Calculated properties

Q: What does r2SCAN give for PdAuSb (I4mm)?
A: The magnitude of CQ(Sb) is 143 MHz and the position of the highest-frequency peak in the antimony NQR spectrum is 42.8 MHz.

Task: estimate the r2SCAN result for TiTaW14 (Cmmm).
Answer: magnitude of CQ(Ta) 228 MHz and position of the highest-frequency peak in the tantalum NQR spectrum 45.1 MHz

Q: What does r²SCAN+rVV10 give for C10H12N2O10Zn2 (P21/c)?
A: The magnitude of CQ(Zn) is 4.36 MHz and the position of the highest-frequency peak in the zinc NQR spectrum is 1.27 MHz.

Task: estimate the r²SCAN+U result for LaMo(PO4)2 (P-3m1).
Answer: magnitude of CQ(Mo) 2.14 MHz, position of the highest-frequency peak in the molybdenum NQR spectrum 0.641 MHz, EFG Vzz (P) -1.99 ×10²¹ V/m² and EFG asymmetry parameter η at the P site 0.01

Q: What does r2SCAN give for Mo2NiPd6 (Fmmm)?
A: The magnitude of CQ(Ni) is 11.7 MHz and the position of the highest-frequency peak in the nickel NQR spectrum is 5.83 MHz.

Task: estimate the r2SCAN result for Ni9Zn2Sb (P4/mmm).
Answer: magnitude of CQ(Sb) 53.2 MHz and position of the highest-frequency peak in the antimony NQR spectrum 16.0 MHz

Q: What does r2SCAN give for SrN2 (I4/mmm)?
A: The magnitude of CQ(N) is 0.030 MHz and the position of the highest-frequency peak in the nitrogen NQR spectrum is 0.022 MHz.

Task: estimate the r2SCAN result for CaZnGaAl2 (I4mm).
Answer: magnitude of CQ(Zn) 7.42 MHz, position of the highest-frequency peak in the zinc NQR spectrum 2.23 MHz, EFG Vzz (Ga) -3.17 ×10²¹ V/m², EFG asymmetry parameter η at the Ga site 0.00, magnitude of CQ(Ga) 13.1 MHz and position of the highest-frequency peak in the gallium NQR spectrum 6.55 MHz

Task: estimate the r2SCAN result for LaPt2Zn (R-3m).
Answer: magnitude of CQ(Zn) 21.5 MHz and position of the highest-frequency peak in the zinc NQR spectrum 6.46 MHz

Q: What does r²SCAN+rVV10 give for KBaNpS4 (I4mm)?
A: The magnitude of CQ(Ba) is 29.4 MHz and the position of the highest-frequency peak in the barium NQR spectrum is 14.7 MHz.

Task: estimate the r²SCAN+rVV10 result for BaCuBiSb (P4/nmm).
Answer: magnitude of CQ(Cu) 3.48 MHz, position of the highest-frequency peak in the copper NQR spectrum 1.74 MHz, EFG Vzz (Bi) -93.9 ×10²¹ V/m², EFG asymmetry parameter η at the Bi site 0.00, magnitude of CQ(Bi) 959 MHz and position of the highest-frequency peak in the bismuth NQR spectrum 160 MHz

Task: estimate the r2SCAN result for Ti5NbIn2 (I4/mmm).
Answer: magnitude of CQ(In) 171 MHz and position of the highest-frequency peak in the indium NQR spectrum 28.5 MHz

Task: estimate the r²SCAN+rVV10 result for La4ZnSe2S (P2/m).
Answer: magnitude of CQ(S) 1.53 MHz and position of the highest-frequency peak in the sulfur NQR spectrum 0.840 MHz

Q: What does r2SCAN give for Zr6CoSb2 (P-62m)?
A: The magnitude of CQ(Sb) is 7.47 MHz and the position of the highest-frequency peak in the antimony NQR spectrum is 2.24 MHz.

Task: estimate the r2SCAN result for CuMo2SbO8 (C2/c).
Answer: magnitude of CQ(Mo) 5.22 MHz, position of the highest-frequency peak in the molybdenum NQR spectrum 1.45 MHz, EFG Vzz (Sb) -34.9 ×10²¹ V/m², EFG asymmetry parameter η at the Sb site 0.34, magnitude of CQ(Sb) 459 MHz and position of the highest-frequency peak in the antimony NQR spectrum 135 MHz

Task: estimate the r²SCAN+rVV10 result for KLi2AgI4 (I-42m).
Answer: magnitude of CQ(Li) 0.142 MHz, position of the highest-frequency peak in the lithium NQR spectrum 0.071 MHz, EFG Vzz (Ag) 1.31 ×10²¹ V/m², EFG asymmetry parameter η at the Ag site 0.00, EFG Vzz (I) -12.2 ×10²¹ V/m² and EFG asymmetry parameter η at the I site 0.21